DFT results

Task: estimate the optB88-vdW result for Cs2H2FCl3 (Fmm2).
Answer: energy of formation -1.9 eV/atom

Task: estimate the MACE-MPA-0 (machine-learned potential) result for PdNiCuSi (I-4m2).
Answer: volume 12 Å³/atom

Task: estimate the PBEsol result for Zr$_2$Ti$_3$Al (R-3m) (remark: without LO-TO splitting).
Answer: top optical phonon 371 cm-1

Task: estimate the r2SCAN result for TiMo$_6$ (R-3m).
Answer: volume 16 Å³/atom

Q: What does HSE06 give for Sr$_2$Ca$_2$Bi$_2$S (I4/mmm) (uniaxial [001] strain of -1.5%)?
A: The lattice constant a is 5.240 Å, the lattice constant c is 17.16 Å, the density is 4.973 g/cm³, the mean distance to the nearest neighbour is 2.930 Å, the shortest distance from Bi to its first shell of neighbours is 3.338 Å and the longest distance from Bi to its first shell of neighbours is 3.778 Å.

Q: What does PBEsol give for Sn4SSe3 (R-3m) (-3.6% uniaxial strain along [1-100]) (remark: without LO-TO splitting)?
A: The top optical phonon is 203 cm-1.

Q: What does N12 give for Be$_2$HgZnTe$_4$ (Pmm2)?
A: The calculated band gap is 1.0 eV.

Task: estimate the MACE-MPA-0 (machine-learned potential) result for LiHg$_2$TlTe$_2$Se$_2$ (C2).
Answer: shear modulus (Hill average) 10.38 GPa, Young's modulus (Hill average) 27.67 GPa, Poisson's ratio (Hill average) 0.332, longitudinal speed of sound in a polycrystal 2.517 km/s, transverse speed of sound in a polycrystal 1.261 km/s and elastic Debye temperature 131.8 K

Task: estimate the r2SCAN result for TiHfAu (P-3m1).
Answer: density of states within about 0.2 eV of the Fermi level 1.012 states/eV per atom, Drude plasma energy (mean over directions) 3.385 eV, Drude plasma energy (in the basal plane) 3.455 eV, Drude plasma energy (along c) 3.240 eV, resistivity times mean free path, ρλ (mean over directions) 13.02 10⁻¹⁶ Ω m² and resistivity times mean free path, ρλ (in the basal plane) 12.62 10⁻¹⁶ Ω m²

Task: estimate the rMS-RPBEl result for NiAs-type SnCu (P6$_3$/mmc) (strained +1.5% in shear between [0001] and [11-20]).
Answer: calculated band gap 0.0 eV

Task: estimate the SevenNet-0 (machine-learned potential) result for LuNbO$_4$ (lutetium niobate) (Pban).
Answer: lowest optical phonon at the zone centre (negative if imaginary) 79.90 cm⁻¹

Q: What does r2SCAN+rVV10 give for BiBr$_3$ (bismuth bromide) (C2/m) (biaxially strained by +1% in the (001) plane)?
A: The energy relative to the unstrained cell is 0.634 meV/atom and the mean in-plane stress, positive in tension is 0.284 GPa.

Q: What does r2SCAN+D4 give for Ag$_3$SO$_4$F (P-43m)?
A: The energy of formation is -1.1 eV/atom.

Task: estimate the HSE06 result for WZnAl$_2$ (I4/mmm).
Answer: energy of formation -0.1 eV/atom

Q: What does AM05 give for HgGa$_4$P$_4$Te (R3m) (remark: doubtful: it includes the strain energy of another functional's geometry)?
A: The energy of formation is -0.3 eV/atom.

Task: estimate the TASK result for Cd$_2$SeTe (R3m) (uniaxial [0001] strain of +1%).
Answer: calculated smallest direct gap 1.416 eV